Calculated properties

Within r²SCAN, Mg₂CuAlSe₄ (space group I-42m) is found to have a density of 3.953 g/cm³, a mean distance to the nearest neighbour of 2.450 Å, a lattice constant a of 5.767 Å, a lattice constant c of 11.50 Å and a mean distance from the Al site to its 4 nearest neighbours of 2.405 Å.
Within PET-OMat-S (machine-learned potential), WVIr₂ (space group P4/mmm) is found to have a lowest optical phonon at the zone centre (negative if imaginary) of 92.47 cm⁻¹.
Within r²SCAN, Y₂ScZrP₄ (space group P2/m) is found to have a density of states within about 0.2 eV of the Fermi level of 0.210 states/eV per atom.
Within GGA-PBEsol, K₆O₂Se (space group P-31m) is found to have a shear modulus (Hill average) of 7.19 GPa, a Young's modulus (Hill average) of 18.84 GPa, an elastic constant C11 of 27.41 GPa, an elastic constant C12 of 13.51 GPa and an elastic constant C13 of 11.88 GPa.